Computed values

[r²SCAN with the RPA's correction] tetragonal BaPtAl6 in P4/mmm, neutral Ba vacancy defect (Vac_Ba): V_Ba formation energy (RPA-corrected) = 3.45 eV